Within r²SCAN+rVV10//rev-vdW-DF2, the elementary step CH₄* → CH₃* + H* on IrAl(110) (Al/Ir termination) precovered with 7.8 CH₃ nm⁻² (slab cell with a surface area of 1.02 nm²) (remark: not checked against measurements) is found to have a reaction energy (each species adsorbed separately) of 0.85 eV.

Al(CH₃)₂Cl* → Al(CH₃)Cl* + CH₃* on aluminum-terminated D0₂₃-phase ZrAl₃(110) was studied in r²SCAN+rVV10//rev-vdW-DF2 (remark: this method puts whole depositions too far uphill), where its reaction energy (each species adsorbed separately) equals 0.04 eV.

the formation of Al(CH₃CH(CH₂)CH₃)* and acac* from Al(CH₃CH(CH₂)CH₃)(acac)* on the Al/Ru-terminated (110) facet of RuAl (acac: acetylacetonate) was studied in rev-vdW-DF2 (remark: this method puts whole depositions too far uphill), where its reaction energy (each species adsorbed separately) equals 0.57 eV.

Within HSE06-D3(BJ)//r²SCAN+rVV10, the etch step (*Ge)SiCl3 + *Si-Cl → *Ge-*Si + SiCl4(g), where the two that stay were already bonded before the step (SiCl4 leaving, with a neighbour's Cl; once the site has reacted with 2 Cl2; Ge in place of two of the site's Si neighbours) on Cl-terminated Si(100)-(2×1), one Cl per dimer atom (1.18 nm² slab cell) (remark: r2SCAN+rVV10 missed its lab check on desorption; includes the strain of a crowded layer) is found to have a reaction energy (to the separated products) of -0.55 eV.

the reaction AlH2(iPr-amd)* → AlH2* + iPr-amd* on Al-terminated NiAl(100) (iPr-amd: N,N'-diisopropylacetamidinate) was studied in RPBE//rev-vdW-DF2 (remark: this method puts whole depositions too far uphill), where its reaction energy (each species adsorbed separately) equals -0.84 eV.

H abstraction from adsorbed Hhfac, leaving hfac* and H*, on the (100) surface of Ir (Hhfac: hexafluoroacetylacetone (enol), hfac: hexafluoroacetylacetonate) was studied in RPBE//rev-vdW-DF2 (remark: not checked against measurements), where its reaction energy (each species adsorbed separately) equals -0.18 eV.

Within r²SCAN+rVV10//rev-vdW-DF2, the surface reaction CHC_ads → C2_ads + H_ads on tetragonal MoSi₂(110) terminated by both Mo and Si atoms (remark: not checked against measurements) is found to have a reaction energy (each species adsorbed separately) of 0.22 eV.

Within ωB97M-V//r²SCAN+rVV10, the etch step *HfF4 + *O + HF(g) + H2O(g) → *HfF4-F + *O-H + H2O(g) (HF splitting its H-F bond over HfF4 and O, with H2O as the proton's relay) on fluorinated monoclinic HfO2(-111), with 18.3 F per nm² (at a site where one Hf atom starts bonded to O at 1.96, O at 1.98, O at 2.22, F at 2.01, F at 2.05, F at 2.14, F at 2.34 Å, 1.31 nm² cell) (remark: not checked against measurements; an adsorbed atom ends beneath the surface; other bonds change too; the surface is metastable, as it has a lower form) is found to have a reaction energy (from the separated reactants to the separated products, at the best site found) of -0.07 eV.